* orthorhombic Ga₅NP₄ [Imm2, no. 44], with the lattice vectors of Ga₅NAs₄: revTPSS (remark: doubtful: the gap is so narrow that the bands may be crossed or inverted) calculated smallest direct gap 0.136 eV